DFT results

According to r2SCAN with HSE06 band edges, O-site H (HO) in zircon (ZrSiO4) (remark: the carriers may be the host's own; this method missed its lab check on levels) has an E_ZPL (hole capture, initial charge -1) of 5.27 eV, a lattice relaxation energy for hole capture by the -1 charge state of 1.97 eV, an average phonon energy for hole capture in charge state -1 of 63 meV, a Huang–Rhys factor (lower bound) for hole capture in the -1 charge state of 31.0, a classical barrier for nonradiative hole capture in charge state -1 of 1.38 eV and an emission FWHM at 300 K for hole capture in charge state -1 of 0.91 eV.

At the r2SCAN with HSE06 band edges level, C on Hf's site in HfZrO4 (Cmmm) (remark: the carriers may be the host's own; a charge may not be stable) shows an E_ZPL (electron capture, initial charge +4) of 4.31 eV, a Franck–Condon shift for electron capture at charge +4 of 2.80 eV, a mean phonon energy ħω for electron capture at q = +4 of 71 meV, a lower limit of the Huang-Rhys parameter for electron capture at q = +4 of 39.5, a classical barrier for nonradiative electron capture in the +4 charge state of 0.20 eV and a spectral width of the emission at T = 300 K (e⁻ capture, initial q = +4) of 1.12 eV.